Calculated properties

OH-terminated α-cristobalite SiO2(101), 4.9 single SiOH/nm², reaction O-Cr(acac)2* + H2O → O-Cr(OH)(acac)* + Hacac (co-reactant's ligand exchange; following O-H* + Cr(acac)3 → O-Cr(acac)2* + Hacac; the grafted Cr is bonded to one O and one OH of the surface), lateral cell area of 1.63 nm² | transition-state theory on rev-vdW-DF2//r2SCAN+rVV10 (remark: r2SCAN+rVV10 missed its lab check on barriers; a lower path may exist; the products lie above the transition state; the saddle may be that of another motion) | decadic logarithm of the rate per available site in 1/s, from the gas phase over the barrier, at 1 Torr and 100 °C -3.4 | decadic logarithm of the rate per available site in 1/s, from the gas phase over the barrier, at 1 Torr and 200 °C -2.3 | decadic logarithm of the rate per available site in 1/s, from the gas phase over the barrier, at 1 Torr and 300 °C -1.7 | decadic logarithm of the rate per available site in 1/s, from the gas phase over the barrier, at 1 Torr and 400 °C -1.2 | common logarithm of the rate constant in s⁻¹ for the adsorbed reactant to cross the barrier at 100 °C -2.1 | common logarithm of the rate constant in s⁻¹ for the adsorbed reactant to cross the barrier at 200 °C 1.0